Simulation summary

Task: estimate the DFT-r2SCAN result for Zn2PtNi in I4/mmm.
Answer: V_zz(Pt) 14.3 ×10²¹ V/m² and quadrupole asymmetry parameter for platinum 0.00

Task: estimate the r²SCAN+rVV10 result for AuYTe2 in Cc.
Answer: V_zz(Au) 39.9 ×10²¹ V/m², quadrupole asymmetry parameter for gold 0.34, magnitude of e²qQ/h at the Au site 527 MHz and maximum gold nuclear quadrupole resonance (NQR) frequency 269 MHz

Task: estimate the DFT-r2SCAN result for IrRhCaAs2 in I-4m2.
Answer: V_zz(Ir) 3.86 ×10²¹ V/m², quadrupole asymmetry parameter for iridium 0.00, magnitude of e²qQ/h at the Ir site 76.2 MHz and maximum iridium nuclear quadrupole resonance (NQR) frequency 38.1 MHz

Q: What does DFT-r2SCAN give for Al2Pt in Pnma?
A: The V_zz(Pt) is 24.5 ×10²¹ V/m² and the quadrupole asymmetry parameter for platinum is 0.27.

Task: estimate the DFT-r2SCAN result for InAu2Ba3 in P4/mmm.
Answer: V_zz(Au) -0.68 ×10²¹ V/m², quadrupole asymmetry parameter for gold 0.00, magnitude of e²qQ/h at the Au site 9.04 MHz and maximum gold nuclear quadrupole resonance (NQR) frequency 4.52 MHz

Task: estimate the DFT-r2SCAN result for PtPd2Ta in I4/mmm.
Answer: V_zz(Pt) -23.9 ×10²¹ V/m² and quadrupole asymmetry parameter for platinum 0.00

Q: What does r²SCAN+rVV10 give for BaAgAuSiTe4 in C2?
A: The V_zz(Au) is -33.2 ×10²¹ V/m², the quadrupole asymmetry parameter for gold is 0.14, the magnitude of e²qQ/h at the Au site is 439 MHz, the maximum gold nuclear quadrupole resonance (NQR) frequency is 220 MHz and the quadrupole asymmetry parameter for silicon is 0.47.

Q: What does DFT-r2SCAN give for AlAu2Sc3 in P4/mmm?
A: The V_zz(Au) is -4.61 ×10²¹ V/m², the quadrupole asymmetry parameter for gold is 0.00, the magnitude of e²qQ/h at the Au site is 61.0 MHz and the maximum gold nuclear quadrupole resonance (NQR) frequency is 30.5 MHz.

Q: What does DFT-r2SCAN give for In2RhLa6 in P-62m?
A: The V_zz(Rh) is 14.0 ×10²¹ V/m², the quadrupole asymmetry parameter for rhodium is 0.16, the V_zz(In) is 15.7 ×10²¹ V/m², the quadrupole asymmetry parameter for indium is 0.04, the magnitude of e²qQ/h at the In site is 293 MHz and the maximum indium nuclear quadrupole resonance (NQR) frequency is 48.9 MHz.

Q: What does DFT-r2SCAN give for PtMgLa3 in C2/m?
A: The V_zz(Pt) is 16.0 ×10²¹ V/m² and the quadrupole asymmetry parameter for platinum is 0.12.

Q: What does DFT-r2SCAN give for Ir2NpB2C in I4/mmm?
A: The V_zz(Ir) is 41.8 ×10²¹ V/m², the quadrupole asymmetry parameter for iridium is 0.01, the magnitude of e²qQ/h at the Ir site is 824 MHz, the maximum iridium nuclear quadrupole resonance (NQR) frequency is 412 MHz and the V_zz(B) is -1.16 ×10²¹ V/m².

Q: What does DFT-r2SCAN give for AuPt4P in C2/c?
A: The V_zz(Au) is -5.97 ×10²¹ V/m², the quadrupole asymmetry parameter for gold is 0.92, the magnitude of e²qQ/h at the Au site is 79.0 MHz and the maximum gold nuclear quadrupole resonance (NQR) frequency is 44.7 MHz.